{"compound": "second transition state in the aqueous cleavage of the Si-N bond of SiF3-N(SiH3)2 (a cluster model of silicon nitride) by OH⁻ with N(CH3)4⁺", "system": "3 further explicit waters, etchant at 1 mol/L, its parts already together, associative path; at this point: Si-N breaks and 2 H transfers", "method": "ωB97M-V/SMD//B3LYP-D4", "Wiberg bond order between the central Si and the leaving N": 0.46, "IAO partial charge of the central Si [e]": 1.97, "IAO atomic charge on the departing N atom [e]": -1.19}
{"compound": "one Ru atom on free-standing monolayer 1H-WSe2 with a vacancy of one W and all its six Se neighbours", "system": "where it lands", "method": "r²SCAN+rVV10", "net atomic charge of Ru from Bader analysis [e]": -0.35, "Ru magnetic moment (Hirshfeld) [Bohr magnetons]": 1.22, "net spin magnetization [Bohr magnetons]": 4, "shortest Ru-W distance [Å]": 2.41}
{"compound": "a-InGaZnO4 (low density, 4.75 g/cc)", "system": "In atom (bonded to 5 O; to 4 O without the defect; 2.72 Å from the defect) at interstitial H (charge -1; as a hydroxyl; nearest metals Zn at 2.4 Å, In at 2.7 Å, Ga at 3.0 Å, Zn at 3.4 Å and Zn at 4.0 Å)", "method": "r2SCAN meta-GGA", "remark": "such values missed their lab check, which had only other elements; a learned potential made the glass; metals trap two of the electrons, and in HSE06 such forms are almost never as stable as charge +1; includes a lasting rearrangement of the glass", "¹¹⁵In quadrupolar coupling constant C_Q [MHz]": -158, "EFG asymmetry parameter η": 0.86}
{"compound": "reaction H2* → 2 H* on Mo/Si-terminated tetragonal MoSi2(110)", "method": "harmonic transition-state theory on RPBE//rev-vdW-DF2", "log10(k_f/s⁻¹) at 200 °C": 10.5, "log10(k_f/s⁻¹) at 300 °C": 10.9, "log10(k_f/s⁻¹) at 400 °C": 11.2, "log10 of the reverse rate constant in s⁻¹ at 300 °C, per site at unit coverages": 11.6, "log10 of the reaction probability per incident gas molecule at 300 °C": -0.8}
{"compound": "the (21-34) twin boundary in hcp Os", "method": "r2SCAN meta-GGA", "remark": "this method missed its lab check", "excess energy of the grain boundary per unit area [J/m2]": 2.567, "V_exc per unit area [Å]": 0.33}
{"compound": "overlayer of CH species on the ZrSi2(021) slab terminated by Si atoms (bulk axes c < a < b)", "system": "0.92 nm² cell", "method": "r²SCAN+rVV10//rev-vdW-DF2", "remark": "not checked against measurements; the surface itself rearranges", "mean formation energy per adsorbate at 8.7 per nm², against CH4(g) and H2(g) [eV]": 1.52, "mean formation energy per adsorbate at 10.9 per nm², against CH4(g) and H2(g) [eV]": 1.66}
{"compound": "Ti substituting for Co at the Σ11 (113)[1-10] symmetric tilt grain boundary in fluorite CoSi2", "system": "one solute atom per 0.94 nm²", "method": "RPBE", "remark": "not checked against measurements; the solute relaxes over 1 Å off that site", "minimum segregation energy over all sites, relative to a substitutional site in bulk CoSi2 (negative if bound) [eV]": -1.22}
{"compound": "perovskite KNbO3", "system": "(001) film at +2% biaxial strain, space group Amm2, pseudocubic axes a ≤ b", "method": "DFT-LDA", "remark": "not checked against measurements; the cell is polar, so this may be a frozen ferroelectric's response", "P_ion (formal charges) [μC cm⁻²]": 28.5}